Simulation summary

crystal & case & theory & remark & net spin on all the Hf atoms [electrons] & net spin on all the O atoms [electrons] \\
\hline
monoclinic hafnium oxide & hafnium vacancy (VHf), charge state -3, total spin 1/2, approximate point group C1 & PBEsol on HSE06 geometries & this charge is never the stable one & -0.01 & 1.01 \\